Calculated properties

## NaGe5 [P-421m]
r2SCAN results
density: 5.177 g/cm³
mean distance to the nearest neighbour: 2.541 Å
lattice constant a: 5.618 Å
lattice constant c: 7.848 Å
mean distance from the Ge site to its first shell of neighbours: 2.698 Å

## Cd5S2Se2Te [I-4m2, tetragonal]
PBE results
density: 5.142 g/cm³
mean distance to the nearest neighbour: 2.654 Å
lattice constant a: 4.385 Å
lattice constant c: 30.62 Å
mean distance from the Cd site to its 4 nearest neighbours: 2.677 Å

## Li2CuF4 [P2_1/c, monoclinic]
r2SCAN results
density: 3.812 g/cm³
mean distance to the nearest neighbour: 1.917 Å
lattice constant a: 2.933 Å
lattice constant b: 9.289 Å
lattice constant c: 5.376 Å
β of the conventional cell: 114.1 °

## Sc5BN6 [P3m1, trigonal]
r2SCAN results
density: 3.342 g/cm³
mean distance to the nearest neighbour: 1.971 Å
lattice constant a: 3.473 Å
lattice constant c: 15.20 Å
mean distance from the Sc site to its 4 nearest neighbours: 2.089 Å

## Ti2CdSi [P4/mmm, tetragonal]
PBEsol results
density: 6.142 g/cm³
mean distance to the nearest neighbour: 2.821 Å

## ZrNi3GeSi3 [Pm, monoclinic]
PBEsol results
density: 6.336 g/cm³
mean distance to the nearest neighbour: 2.339 Å
lattice constant a: 5.003 Å
lattice constant b: 3.497 Å
lattice constant c: 6.554 Å
β of the conventional cell: 104.2 °

## W2Co3Ag [R-3m, rhombohedral]
PBE results
density: 13.40 g/cm³
mean distance to the nearest neighbour: 2.542 Å
lattice constant a: 4.785 Å
lattice constant c: 12.23 Å
mean distance from the W site to its 16 nearest neighbours: 2.879 Å

## CuNi4AlSe8 [F-43m, cubic]
PBE results
density: 5.915 g/cm³
mean distance to the nearest neighbour: 2.424 Å
lattice constant a: 10.24 Å
mean distance from the Ni site to its 6 nearest neighbours: 2.442 Å

## MgGe2TeO6 [Fm-3m, cubic]
r2SCAN results
density: 5.542 g/cm³
mean distance to the nearest neighbour: 2.076 Å
lattice constant a: 7.782 Å
mean distance from the Ge site to its 12 nearest neighbours: 2.752 Å

## VSi [Cmmm, orthorhombic]
PBE results
density: 5.047 g/cm³
mean distance to the nearest neighbour: 2.482 Å
lattice constant a: 3.274 Å
lattice constant b: 4.256 Å
lattice constant c: 3.733 Å
mean distance from the V site to its 12 nearest neighbours: 2.666 Å

## Cs2InYBrCl5 [I4mm, tetragonal]
PBE results
density: 3.115 g/cm³
mean distance to the nearest neighbour: 2.929 Å
lattice constant a: 8.092 Å
lattice constant c: 11.83 Å
mean distance from the Y site to its 6 nearest neighbours: 2.673 Å

## Re6PbGeC2 [P4/mmm]
PBEsol results
density: 17.00 g/cm³
mean distance to the nearest neighbour: 2.217 Å
lattice constant a: 4.102 Å
lattice constant c: 8.253 Å
mean distance from the Pb site to its 12 nearest neighbours: 2.980 Å

## Ga2B3N4As [R3m]
PBE+D3(BJ) results
density: 5.314 g/cm³
mean distance to the nearest neighbour: 1.717 Å
lattice constant a: 2.719 Å
lattice constant c: 44.34 Å
mean distance from the As site to its first shell of neighbours: 2.448 Å

## Zr2CSi [R-3m]
PBEsol results
density: 5.859 g/cm³
mean distance to the nearest neighbour: 2.424 Å
lattice constant a: 3.306 Å
lattice constant c: 19.99 Å
mean distance from the Zr site to its 3 nearest neighbours: 2.299 Å

## SbPbS2 [P6_3/mmc, hexagonal]
r2SCAN results
density: 5.963 g/cm³
mean distance to the nearest neighbour: 2.765 Å
lattice constant a: 3.735 Å
lattice constant c: 18.12 Å
mean distance from the Sb site to its 6 nearest neighbours: 2.740 Å

## yttrium monoaluminate [R-3c, rhombohedral]
PBE results
density: 5.254 g/cm³
mean distance to the nearest neighbour: 1.975 Å
lattice constant a: 5.305 Å
lattice constant c: 12.75 Å
shortest distance from Al to another atom: 1.908 Å
experiment: YAlO3 (perovskite, Pnma): density = 5.37 g/cm³ (single crystal)

## Ag2As2S3Te3 [Cm, monoclinic]
PBE results
density: 4.556 g/cm³
mean distance to the nearest neighbour: 2.478 Å
lattice constant a: 10.93 Å
lattice constant b: 8.275 Å
lattice constant c: 8.482 Å
β of the conventional cell: 126.7 °

## B4Ge [R-3m, rhombohedral]
LDA results
density: 4.142 g/cm³
mean distance to the nearest neighbour: 1.839 Å
lattice constant a: 6.224 Å
lattice constant c: 12.46 Å
mean distance from the Ge site to its first shell of neighbours: 2.173 Å

## PdRuCo4Pt2 [P2/m]
PBEsol results
density: 13.60 g/cm³
mean distance to the nearest neighbour: 2.582 Å
lattice constant a: 4.596 Å
lattice constant b: 2.634 Å
lattice constant c: 8.545 Å
β of the conventional cell: 100.2 °

## ZrSiC2 [P3m1]
r2SCAN results
density: 4.458 g/cm³
mean distance to the nearest neighbour: 1.991 Å
lattice constant a: 3.318 Å
lattice constant c: 11.20 Å
mean distance from the Zr site to its 4 nearest neighbours: 2.144 Å

## ZrTi3Si4 [Pmc2_1, orthorhombic], Pmc21 order with 30% unlike pairs
r2SCAN results
density: 4.632 g/cm³
mean distance to the nearest neighbour: 2.499 Å
lattice constant a: 3.678 Å
lattice constant b: 10.16 Å
lattice constant c: 6.661 Å

## cubic zinc monosulfide, -2.4% biaxial strain in the (001) plane
PBEsol results
density: 4.292 g/cm³
mean distance to the nearest neighbour: 2.306 Å
shortest distance from Zn to its first shell of neighbours: 2.306 Å
longest distance from Zn to its first shell of neighbours: 2.306 Å
strain normal to the (001) plane: 2.869 %
experiment: unstrained ZnS (β, F-43m): density = 4.09 g/cm³ (300 K)

## In4SbAs3 [P-43m, cubic], +2% biaxial strain in the (001) plane
PBEsol results
density: 5.566 g/cm³
mean distance to the nearest neighbour: 2.679 Å
shortest distance from As to its first shell of neighbours: 2.664 Å
longest distance from As to its first shell of neighbours: 2.667 Å
strain normal to the (001) plane: -2.344 %

## alpha-diiron trioxide
PBE results
density: 5.214 g/cm³
mean distance to the nearest neighbour: 1.915 Å
lattice constant a: 5.041 Å
lattice constant c: 13.87 Å
mean distance from the Fe site to its 6 nearest neighbours: 2.045 Å
experiment: density = 5.26 g/cm³ (α (hematite)), a = 5.038, c = 13.757 Å (haematite, 296 K, X-ray diffraction)